When the etch step (*Ge)GeH3 + HF(g) → *GeH + GeH3F(g) (HF breaking the last Ge-Ge back bond) on H/Ge(111) at a coverage of one H on every top-layer Ge atom (computational cell spanning 1.25 nm² in the surface plane) is calculated with transition-state theory on r2SCAN+rVV10 (remark: this method missed its lab check on barriers), the log10(r/s⁻¹) for barrier crossing per vacant site from the gas at 1 Torr and 25 °C is -23.2, the log10(r/s⁻¹) for barrier crossing per vacant site from the gas at 1 Torr and 250 °C is -12.1, the log10(r/s⁻¹) for barrier crossing per vacant site from the gas at 1 Torr and 600 °C is -6.1 and the log10 of the rate constant in s⁻¹ for reaction from the adsorbed state at 25 °C is -16.5. When the reaction Si2H6(g) → SiH3* + SiH3* (dissociative adsorption) at two top atoms that face each other across a trough (bare Si and bare Si) on Si(110) surface with its remaining dangling bonds terminated by H (cell cross-section 1.25 nm² parallel to the surface) is calculated with transition-state theory on RPBE//r2SCAN+rVV10 (remark: r2SCAN+rVV10 missed its lab check on barriers; a barrierless path may exist), the log10(rate/s⁻¹) per free site from the gas at 1 Torr, 400 °C is -5.1, the log10(rate/s⁻¹) per free site from the gas at 1 Torr, 600 °C is -3.3, the log10(rate/s⁻¹) per free site from the gas at 1 Torr, 800 °C is -2.1 and the log10(rate/s⁻¹) per free site from the gas at 1 Torr, 1000 °C is -1.3. We ran transition-state theory on HSE06-D3(BJ)//r2SCAN+rVV10 with a ωB97M-V cluster correction on the reaction O-SiCl3* + H2 → O-SiHCl2* + HCl (co-reactant's ligand exchange; following O-H* + SiCl4 → O-SiCl3* + HCl; the grafted Si is bonded to one O of the surface) on α-cristobalite SiO2(101) with 4.9 single silanols per nm² (1.63 nm² cell) (remark: r2SCAN+rVV10 missed its lab check on barriers) and found that its log10(r/s⁻¹) per free site from the gas at 1 Torr and 100 °C is -27.9, its log10(r/s⁻¹) per free site from the gas at 1 Torr and 200 °C is -21.1, its log10(r/s⁻¹) per free site from the gas at 1 Torr and 300 °C is -16.7 and its log10(r/s⁻¹) per free site from the gas at 1 Torr and 400 °C is -13.6. When the reaction N-SiH2(NEt2)* + NH2 → N-SiH(NH2)(NEt2)* + H (ligand's substitution by a radical; following N-H* + SiH2(NEt2)2 → N-SiH2(NEt2)* + HNEt2; the grafted Si is bonded to one NH of the surface) on β-Si3N4(0001) with 6.0 NH2 and 6.0 NH per nm² (1.50 nm² cell) is calculated with transition-state theory on HSE06-D3(BJ)//r2SCAN+rVV10 (remark: not checked against measurements; a barrierless path may exist; a higher saddle may lie on the way; a lower path may exist), the log10(rate/s⁻¹) per free site from the gas at 1 Torr, 100 °C is 0.6, the log10(rate/s⁻¹) per free site from the gas at 1 Torr, 200 °C is 1.0, the log10(rate/s⁻¹) per free site from the gas at 1 Torr, 300 °C is 1.3 and the log10(rate/s⁻¹) per free site from the gas at 1 Torr, 400 °C is 1.5.